Computed values

InBPSb (R3m, No. 160) by vdW-DF3-opt1 → V/N 21.8 Å3/atom
CuCd2GaS4 (I-4, No. 82) by PET-MAD-S 1.6 (machine-learned potential) → V/N 21.7 Å3/atom
ordered Mg0.5Cd0.5S (P4/mmm, No. 123) by hybrid DFT (HSE06) → V/N 19.1 Å3/atom
IrGe2 (Pnnm, No. 58) by HISS → V/N 16.7 Å3/atom
ordered BeS0.5Se0.5 (I-42d, No. 122), uniaxial strain ε = +1.6% along [100] by DFT (r2SCAN) → V/N 15.9 Å3/atom
CaMg2Sb2O8 (P-3, No. 147) by optPBE-vdW → V/N 16.7 Å3/atom
ZrWV4 (F-43m, No. 216) by hybrid DFT (HSE06) → V/N 15.0 Å3/atom
SnSi2 (I-4m2) by DFT (LDA) → V/N 23.9 Å3/atom